Crystal  Functional  Closest C(ads)–Co(surf) contact [Å]  Closest N(ads)–Co(surf) contact [Å]  d_max(C-N) within the adsorbate [Å]  C–C bond length in the adsorbate [Å]
CH₃NC(CH₃)NCH₂(ads) on Co(0001)  rev-vdW-DF2  1.99  1.97  1.46  1.50